| Compound | Space group | Case | Functional | Remark | Result |
|---|---|---|---|---|---|
| bixbyite In2O3 | - | substitutional N impurity at the O site next to a substitutional Si impurity at the In site (N(O)–Si(In)), charge +3, C1 symmetry, local vibrational mode: the 2nd highest of 6, shared by the defect's N and Si | DFT-r2SCAN | its lab check passed, but had no case like this | isotopic shift in harmonic frequency on replacing the defect's ¹⁴N with ¹⁵N -12.1 cm⁻¹; Δω_harm (²⁸Si→³⁰Si at defect Si) -10.8 cm⁻¹ |
| ring ligand detachment from adsorbed Ir(cyclo[CH2CH2CHCHCH2CHCHCH]) to form Ir* and cyclo[CH2CH2CHCHCH2CHCHCH]* on the mixed Al–Ir termination of IrAl(110) | - | - | harmonic transition-state theory on rev-vdW-DF2 | this method missed its lab check on barriers | lg(k_fwd/s⁻¹) at 200 °C -12.9; lg(k_fwd/s⁻¹) at 300 °C -8.2; lg(k_fwd/s⁻¹) at 400 °C -5.0; lg(k_rev/s⁻¹) at 300 °C, site-normalised, unit coverages 2.5 |
| HfZrO4 | Cmmm | Ti on Zr's site | DD-RSH-CAM | - | shortest Ti–O bond length, q = -1 2.05 Å; distance of the Ti atom from the lattice site, charge -1 0.01 Å; shortest Ti–O bond length, q = -2 2.17 Å; distance of the Ti atom from the lattice site, charge -2 0.00 Å |
| an isolated pair of neutral Zr and Lu atoms | - | lowest electronic state found, the interaction energy over the bare nuclei's repulsion | scalar-relativistic r²SCAN | not checked against measurements | Coulomb screening function at an internuclear distance of 0.35 Å 0.0820; Coulomb screening function at an internuclear distance of 0.4 Å 0.0642; Coulomb screening function at an internuclear distance of 0.45 Å 0.0508; Coulomb screening function at an internuclear distance of 0.5 Å 0.0401; Coulomb screening function at an internuclear distance of 0.6 Å 0.0250; Coulomb screening function at an internuclear distance of 0.7 Å 0.0165 |
| Si(100)-(2×1):F with one F per dimer atom | - | etch step (*Si)2SiF2 + HCl(g) → (*Si)SiClF2 + *SiH (HCl breaking the Si-Si back bond; once the site has reacted with 1 F2), 1.18 nm² cell | transition-state theory on HSE06-D3(BJ)//r²SCAN+rVV10 with a CCSD(T) cluster correction | r2SCAN+rVV10 missed its lab check on barriers | log10 of the reaction rate per free site in s⁻¹ from the gas phase at 1 Torr and 25 °C -29.7; log10 of the reaction rate per free site in s⁻¹ from the gas phase at 1 Torr and 250 °C -15.7; log10 of the reaction rate per free site in s⁻¹ from the gas phase at 1 Torr and 600 °C -8.0; decadic logarithm of the barrier-crossing rate constant in s⁻¹ from the adsorbed state at 25 °C -23.0; decadic logarithm of the barrier-crossing rate constant in s⁻¹ from the adsorbed state at 250 °C -8.1 |
| ScCl2 adsorbed on Al3Sc(111) exposing both Al and Sc atoms | - | - | rev-vdW-DF2 | - | Bader charge on the adsorbate (net) -0.06 e; Δφ on adsorption at 1.16 nm² per adsorbate -0.07 eV; highest harmonic wavenumber of the adsorbate 313 cm⁻¹ |
| the reaction CH3C(CH2)NH2* → CH3C(CH)NH2* + H* on Si-terminated CoSi2(111) | - | - | harmonic transition-state theory on rev-vdW-DF2 | this method missed its lab check on barriers | lg(k_fwd/s⁻¹) at 200 °C 7.7; lg(k_fwd/s⁻¹) at 300 °C 8.6; lg(k_fwd/s⁻¹) at 400 °C 9.3; lg(k_rev/s⁻¹) at 300 °C, site-normalised, unit coverages 6.9; log10 of the reactive sticking coefficient at 300 °C 0.0 |
| otherwise H-covered Si(001) with a (2×1) reconstruction | - | reaction Br* + H* → HBr(g) (recombinative desorption) at neighbouring atoms of two dimers in one row (Ge-Br and Ge-H), 2.36 nm² cell | RPBE//r²SCAN+rVV10 | not checked against measurements | reaction energy including product desorption 2.07 eV |
| aqueous cleavage of the Si-O bond of Si(OH)2-O in the ring Si(OH)2O(Si(OH)2O)2 (a cluster model of strained SiO2) by water | - | 3 further explicit waters, in pure water, associative path | ωB97M-V/C-PCM//B3LYP-D4 | this method missed its lab check | Gibbs free energy barrier at 25 °C (largest rise from the reactants or any preceding minimum) 93.5 kJ mol⁻¹; lg(k/s⁻¹) per bond from Eyring theory in pure H2O at 25 °C -3.6 |
| amorphous phase of In-Ga-Zn-O with 1:3:2 cation stoichiometry | - | O atom (bonded to 2 Ga and 1 Zn; 2.78 Å from the defect) at an O vacancy holding one H (charge +1; as H on metal; the missing O was bonded to 1 In and 2 Ga; nearest metals Ga at 1.8 Å, In at 2.1 Å, Ga at 2.8 Å, Ga at 3.2 Å and Ga at 3.2 Å) | DFT-r2SCAN | not checked against measurements; a learned potential made the glass; without the cell's charged background, about 0.2 eV higher per unit of positive charge; with the core hole its sign may differ | initial-state O 1s core-level binding energy shift relative to the O average in the defect-free film -0.30 eV; ΔEB(O 1s, initial state) with respect to the same site in the defect-free cell -0.02 eV |
| reaction CHC* → CH* + C* on Ru(0001) precovered with 3.9 CO per nm² | - | 1.02 nm² cell | r²SCAN+rVV10//rev-vdW-DF2 | the same calculation in rev-vdW-DF2 missed its lab check on clean surfaces' barriers | activation barrier relative to the adsorbed reactant 1.10 eV; ETS − E(separately adsorbed products) 1.35 eV; ETS(covered) − ETS(clean), both relative to the gas phase 0.16 eV |
| Al in place of Zr paired with a vacancy of O at the 180° domain wall on (010) in polar orthorhombic (Pca21) ZrO2 | - | with the tetragonal pattern reversed and the polar layers in register, which is locally Pbca, charge +1, defect at (0, 0, 0) and (0.25, -0.25, -0.25) of the non-polar parent's cell, 3-fold O site, one defect per 54 Å² of wall, wall moving with oxygen crossing the cation plane | PBEsol on r²SCAN+rVV10 geometries | not checked against measurements; the defect partly reverses its neighbours; a lower path may be missing; a well on the path isn't counted; uncorrected for its images' field, which can attract the wall | overall activation energy for the domain wall to cross the defect, easier direction 1.052 eV; ΔE_barrier for the DW to pass the defect, overall, harder direction 1.522 eV |
| CoAl | Pm-3m, no. 221 | freestanding 1.74-nm-diameter nanowire oriented along the [100] direction, 60 atoms per repeat, as Al30Co30 | DFT-PBEsol | not checked against measurements | per-atom excess energy E_exc vs. bulk (0 K) 0.446 eV per atom; excess energy per unit nominal surface area at 0 K 2.77 J/m^2 |
| W | Im-3m, no. 229 | randomly distributed O interstitials, 6.0 per 100 lattice sites | DFT-PBEsol | - | electronic density of states at the Fermi energy, N(EF) 0.47 states/(eV atom) |
| reactant complex of the gas-phase oxygen transfer MoI4 + N2O → MoOI4 + N2 | - | triplet | ωB97X-D3(BJ) | - | ΔS with respect to the free reactants at 298 K and 1 bar -110.8 J/(mol K); Hirshfeld charge of the first reactant fragment 0.00 e; net spin population (α − β) on the first reactant moiety 2.00 |
| clean Ge(001)-(2×1) apart from the reaction site | - | reaction Cl* + H* → HCl(g) (recombinative desorption) at the two atoms of one dimer (Ge-Cl and Ge-H), 2.56 nm² cell | transition-state theory on rev-vdW-DF2//r²SCAN+rVV10 | r2SCAN+rVV10 missed its lab check on barriers; the products lie above the transition state | log10 k (k in s⁻¹) at 300 °C 1.3; log10 k (k in s⁻¹) at 400 °C 3.1; log10 k (k in s⁻¹) at 500 °C 4.4 |